r2SCAN+rVV10 gives the Pt(001)/P4mm-BaTiO3(001)/Pt(001) junction in short circuit (17 cation planes thick, ending in BaO, fcc Pt strained to fit the film, abrupt single-domain model, with La in place of all the outermost cations at its top interface, polarized away from the top interface, reached by spontaneous reversal from the opposite polarity, planes counted from the interface that the polarization points away from) (remark: not checked against measurements) a cation ⟨q_Bader⟩ in cation layer 13 of 1.56 e, a cation ⟨q_Bader⟩ in cation layer 14 of 2.28 e, a cation ⟨q_Bader⟩ in cation layer 15 of 1.56 e, a cation ⟨q_Bader⟩ in cation layer 16 of 2.27 e and a cation ⟨q_Bader⟩ in cation layer 17 of 1.54 e.